HSE06 predicts that Cs3Tl2GaO6 [C2/m] (remark: doubtful) has an orientationally averaged effective hole mass (harmonic average) of 1.467 mₑ.

r2SCAN predicts that Hg2GeSe4 [I-42m] has an orientationally averaged effective hole mass (harmonic average) of 0.243 mₑ and a median of the optical transition energies of 3.962 eV.